Q: What does r2SCAN+rVV10 give for C16H16FNO3 [P21]?
A: The calculated energy band gap is 2.70 eV.

Task: estimate the r²SCAN result for CaTaIr<sub>2</sub>Al [I-4m2].
Answer: DOS at E<sub>F</sub> with SOC 0.56 per eV per atom and E<sub>coh</sub> with spin-orbit coupling 5.93 eV/atom

Q: What does r²SCAN give for Ni<sub>4</sub>GaP [Pmc2<sub>1</sub>]?
A: The avg. Bader charge (Ni) is 0.03 e, the avg. Bader charge (Ga) is 0.23 e and the avg. Bader charge (P) is -0.34 e.

Q: What does r²SCAN give for MgCu2-type ZrFe<sub>2</sub>?
A: The absorption cross section per unit volume of a small sphere in water from 400 to 700 nm is 13 μm²/μm³ and the absorption cross section per unit volume of a small sphere in water from 700 to 1350 nm is 3.4 μm²/μm³.

Task: estimate the r²SCAN result for Gd2Co2Br [P-6m2].
Answer: absorption cross section per unit volume of a small sphere in water from 400 to 700 nm 14 μm²/μm³ and absorption cross section per unit volume of a small sphere in water from 700 to 1350 nm 6.6 μm²/μm³

Task: estimate the GW (G0W0@r2SCAN) result for skutterudite Sn<sub>3</sub>Ir<sub>2</sub>Se<sub>3</sub> [R-3].
Answer: calculated energy band gap 1.13 eV

Q: What does HSE give for Sr3Pb3SnS8 [R-3m]?
A: The calculated energy band gap is 1.37 eV.

Q: What does r²SCAN give for Sc<sub>2</sub>Co<sub>2</sub>Al [Cmmm]?
A: The volume is 16.6 A^3/atom.

Q: What does r2SCAN+rVV10 give for silver tetrafluoroaurate [C2/c]?
A: The avg. Bader charge (Ag) is 0.84 e, the avg. Bader charge (Au) is 1.51 e and the avg. Bader charge (F) is -0.59 e.

Q: What does r2SCAN+rVV10 give for K<sub>2</sub>Zn<sub>2</sub>CrSe<sub>4</sub> [C2/m]?
A: The closest Zn–Se contact distance is 2.42 Å, the closest Cr–Se contact distance is 2.60 Å and the closest K–Se contact distance is 3.30 Å.

Q: What does r2SCAN+U+rVV10 give for Rb<sub>3</sub>Cu<sub>2</sub>VCl<sub>9</sub> [P-3m1]?
A: The plasma energy ħω_p is 0.62 eV, the v<sub>F</sub>,rms is 1.42 ×10⁵ m/s, the ρ<sub>0λ</sub> product is 211 ×10⁻¹⁶ Ω m², the smallest intraband plasma frequency is 0.37 eV, the max. plasma freq. is 0.72 eV and the resistivity–mean free path product along the best axis is 173 ×10⁻¹⁶ Ω m².

Task: estimate the r²SCAN result for CaCo<sub>4</sub>Ge<sub>6</sub> [I-42m].
Answer: avg. Bader charge (Ca) 1.36 e, avg. Bader charge (Co) -0.32 e and avg. Bader charge (Ge) -0.01 e

Q: What does r²SCAN give for SrAuIn<sub>5</sub> [P4/mmm]?
A: The V<sub>zz</sub>(Sr) is 1.36 ×10²¹ V/m², the Sr quadrupolar asymmetry parameter η<sub>Q</sub> is 0.00, the magnitude of the Sr quadrupole coupling constant is 10.0 MHz and the highest NQR transition frequency for Sr is 1.67 MHz.

Task: estimate the r2SCAN+U+rVV10 result for CoMoSeO6 [P21212].
Answer: ⟨V<sub>Bader</sub>⟩(Co) 9.3 Å^3, ⟨V<sub>Bader</sub>⟩(Mo) 10.1 Å^3, ⟨V<sub>Bader</sub>⟩(Se) 12.1 Å^3 and ⟨V<sub>Bader</sub>⟩(O) 13.0 Å^3

Task: estimate the r2SCAN+rVV10 result for ordered Mg<sub>0.125</sub>Cd<sub>0.875</sub>Te [F-43m].
Answer: avg. Bader charge (Mg) 1.60 e, avg. Bader charge (Cd) 0.61 e and avg. Bader charge (Te) -0.73 e

Q: What does r2SCAN+rVV10 give for PaOSBr [R3m]?
A: The formation energy is -2.49 eV/atom.

Task: estimate the r2SCAN+rVV10 result for C<sub>10</sub>H<sub>8</sub>CdCl<sub>4</sub>N<sub>2</sub> [P2<sub>1</sub>/c].
Answer: avg. Bader charge (N) -1.33 e, avg. Bader charge (H) 0.11 e, avg. Bader charge (Cd) 1.23 e, avg. Bader charge (C) 0.23 e and avg. Bader charge (Cl) -0.45 e

Q: What does r²SCAN give for Ta3Cu [Cmmm]?
A: The volume is 16.5 A^3/atom.

Q: What does r²SCAN give for Sr<sub>6</sub>Pd<sub>2</sub>Zn [P-31m]?
A: The ε″ (interband, 3 eV) is 2.9 and the ε″ (interband, 5 eV) is 1.9.

Task: estimate the r²SCAN result for Mo<sub>3</sub>Fe<sub>3</sub>C [Fd-3m].
Answer: C<sub>11</sub> 399 GPa, C<sub>12</sub> 142 GPa and C<sub>44</sub> 104 GPa

Task: estimate the r²SCAN result for La<sub>4</sub>Ir<sub>2</sub>Sn [Cmcm].
Answer: formation energy -0.79 eV/atom

Q: What does r²SCAN give for WNi2Ru [P4/mmm]?
A: The DOS at E<sub>F</sub> with SOC is 0.63 per eV per atom and the E<sub>coh</sub> with spin-orbit coupling is 5.71 eV/atom.

Task: estimate the r2SCAN+rVV10 result for Ca<sub>3</sub>AsCl<sub>3</sub> [Pm-3m].
Answer: Cl quadrupolar asymmetry parameter η<sub>Q</sub> 0.00, magnitude of the Cl quadrupole coupling constant 10.0 MHz and highest NQR transition frequency for Cl 5.01 MHz

Q: What does r2SCAN+rVV10 give for NaSnP [P6<sub>3</sub>mc]?
A: The hole effective mass m<sub>h</sub>* in the (001) plane is 3.8 m_e and the hole effective mass along c is 0.17 m_e.